Calculated properties

compound & symmetry & system & method & remark & result \\
\hline
MoSi$_{2}$ & #139 & freestanding 0.47-nm-diameter nanowire oriented along the [110] direction, longitudinal transport at 300 K, one 6-atom Mo$_{2}$Si$_{4}$ unit per period & RPBE on rescaled r²SCAN geometries & not checked against measurements; partly reconstructed from the ideal cut; functionals differ widely on its moments; its moments gain little, and may vanish with more k-points; very sensitive to the Fermi level & ballistic conductance G$_{b}$ 1.77 G₀; area-normalized ballistic conductance 0.762 ×10¹⁵ S/m²; ballistic G/A as a fraction of the bulk value 6.58; σ/σ$_{bulk}$ (same constant τ) 5.17 \\
WSi$_{2}$ & #139 & freestanding 0.8-nm-diameter nanowire oriented along the [100] direction, longitudinal transport at 300 K, one 12-atom W$_{4}$Si$_{8}$ unit per period & PBEsol on rescaled r²SCAN geometries & not checked against measurements; very sensitive to the Fermi level & ballistic conductance G$_{b}$ 2.45 G₀; area-normalized ballistic conductance 0.379 ×10¹⁵ S/m²; ballistic G/A as a fraction of the bulk value 2.79; σ/σ$_{bulk}$ (same constant τ) 1.15 \\
Mo & #229 & freestanding 1.27-nm-diameter nanowire oriented along the [110] direction, temperature 300 K, axial current flow, 36 atoms in the 1D unit cell & RPBE on rescaled r²SCAN geometries & not checked against measurements; the k-mesh may miscount a channel & ballistic electrical conductance for a chemical potential shift of -0.2 eV 7.97 G₀; ballistic electrical conductance for a chemical potential shift of -0.1 eV 8.29 G₀; ballistic electrical conductance for a chemical potential shift of +0.1 eV 12.0 G₀; ballistic electrical conductance for a chemical potential shift of +0.2 eV 10.4 G₀ \\
RhSi & Pnma & free-standing 0.47 nm diameter [010] nanowire, 4 atoms per repeat, as Rh2Si2, 300 K, current along the wire & DFT (r2SCAN) & not checked against measurements; very sensitive to the Fermi level & ballistic electrical conductance for a chemical potential shift of -0.2 eV 0.999 G₀; ballistic electrical conductance for a chemical potential shift of -0.1 eV 1.03 G₀; ballistic electrical conductance for a chemical potential shift of +0.1 eV 3.40 G₀; ballistic electrical conductance for a chemical potential shift of +0.2 eV 4.02 G₀ \\
MoP & P-6m2 & free-standing 1.18 nm diameter [0001] nanowire, 24 atoms per repeat, as Mo12P12, 300 K, current along the wire & RPBE on rescaled r²SCAN geometries & not checked against measurements & ballistic conductance G$_{b}$ 10.8 G₀; area-normalized ballistic conductance 0.762 ×10¹⁵ S/m²; ballistic G/A as a fraction of the bulk value 1.03; σ/σ$_{bulk}$ (same constant τ) 0.638 \\
W & #229 & freestanding 1.01-nm-diameter nanowire oriented along the [100] direction, temperature 300 K, axial current flow, 16 atoms in the 1D unit cell & PBEsol on rescaled r²SCAN geometries & not checked against measurements & ballistic electrical conductance for a chemical potential shift of -0.2 eV 12.5 G₀; ballistic electrical conductance for a chemical potential shift of -0.1 eV 15.1 G₀; ballistic electrical conductance for a chemical potential shift of +0.1 eV 15.6 G₀; ballistic electrical conductance for a chemical potential shift of +0.2 eV 16.7 G₀ \\
RuAl & Pm-3m & free-standing 1.84 nm diameter [100] nanowire, 60 atoms per repeat, as Al30Ru30, 300 K, current along the wire & PBEsol on rescaled r²SCAN geometries & not checked against measurements; functionals differ widely on its moments; the k-mesh may miscount a channel & ballistic electrical conductance for a chemical potential shift of -0.2 eV 37.1 G₀; ballistic electrical conductance for a chemical potential shift of -0.1 eV 36.6 G₀; ballistic electrical conductance for a chemical potential shift of +0.1 eV 36.0 G₀; ballistic electrical conductance for a chemical potential shift of +0.2 eV 34.8 G₀ \\
Al & #225 & freestanding 1.28-nm-diameter nanowire oriented along the [110] direction, temperature 300 K, axial current flow, 23 atoms in the 1D unit cell & PBEsol on rescaled r²SCAN geometries & not checked against measurements & ballistic electrical conductance for a chemical potential shift of -0.2 eV 24.3 G₀; ballistic electrical conductance for a chemical potential shift of -0.1 eV 23.7 G₀; ballistic electrical conductance for a chemical potential shift of +0.1 eV 26.4 G₀; ballistic electrical conductance for a chemical potential shift of +0.2 eV 26.0 G₀ \\
PtAl & #198 & freestanding 0.61-nm-diameter nanowire oriented along the [110] direction, longitudinal transport at 300 K, one 14-atom Al$_{7}$Pt$_{7}$ unit per period & PBEsol on rescaled r²SCAN geometries & not checked against measurements; partly reconstructed from the ideal cut & ballistic electrical conductance for a chemical potential shift of -0.2 eV 2.70 G₀; ballistic electrical conductance for a chemical potential shift of -0.1 eV 2.13 G₀; ballistic electrical conductance for a chemical potential shift of +0.1 eV 1.70 G₀; ballistic electrical conductance for a chemical potential shift of +0.2 eV 3.47 G₀ \\
Co & #194 & freestanding 0.87-nm-diameter nanowire oriented along the [2$\bar{1}$$\bar{1}$0] direction, temperature 300 K, axial current flow, 14 atoms in the 1D unit cell & DFT-PBEsol & not checked against measurements & ballistic electrical conductance for a chemical potential shift of -0.2 eV 10.8 G₀; ballistic electrical conductance for a chemical potential shift of -0.1 eV 10.6 G₀; ballistic electrical conductance for a chemical potential shift of +0.1 eV 10.8 G₀; ballistic electrical conductance for a chemical potential shift of +0.2 eV 10.7 G₀ \\